Calculated properties

Compound & Space group & System & Theory & Remark & Result \\
\hline
ordered TiSi$_{0.75}$Ge$_{0.25}$ & No. 65 & - & LDA & - & enthalpy of formation -0.6 eV/atom \\
CPbSiTe & No. 160 & - & GGA-PBE & doubtful: it includes the strain energy of another functional's geometry & enthalpy of formation 0.6 eV/atom \\
RhIrO4 & Cmmm & +0.8% uniaxial strain along [001] & GGA-PBEsol & - & distance from Rh to its farthest first-shell neighbor 1.988 Å; mean lateral strain ε$_{lat}$ -0.275 % \\
ordered Na$_{0.5}$K$_{0.5}$Ta$_{0.5}$Nb$_{0.5}$O$_3$ & No. 146 & - & LDA & - & lowest ω$_{opt}$(Γ) (< 0 if imaginary) 52.07 1/cm \\
NbO$_8$Si$_2$Y & No. 82 & - & r²SCAN & doubtful: it includes the strain energy of another functional's geometry & enthalpy of formation -3.1 eV/atom \\
HfTaN2 & P-6m2 & +1.5% uniaxial strain along [0001] & RPBE+SOC & - & DOS within ~0.2 eV of E$_F$ 0.298 states/eV per atom; average v$_F$ 4.999 10⁵ m/s \\
MnFe2Co & P-6m2 & - & MACE-MPA-0 (machine-learned potential) & - & second-order elastic constant C$_{44}$ 51.97 GPa; Hill-averaged Poisson ratio 0.308; aggregate compressional wave velocity V$_P$ 5.329 km s⁻¹; polycrystalline transverse sound velocity 2.806 km s⁻¹; Debye temperature (elastic) 420.1 K \\
Li$_2$MnN$_2$ & No. 164 & uniaxial [1$\bar{1}$00] strain of -0.75% & r²SCAN & - & mean lateral strain ε$_{lat}$ 0.201 % \\